First-principles data

Q: What does rev-vdW-DF2 give for the band of the symmetric Ru-C stretch of CH bonded to two C and Ru (mixed with the skeletal bend at Ru bonded to seven C and O; one mode per cell) at the reacting site after the step O-H* + RuCpEt(CO)2 → O-Ru(C5H5)(CO)2* + C2H6 on α-cristobalite SiO2(101) surface with 4.9 single silanol groups per nm² (A_cell = 1.6 nm²) (remark: not checked against measurements; the product may have lower forms; less sure, as it couples to atoms that were held)?
A: The I_IR per cell (E ⊥ surface) is 2.8 km/mol.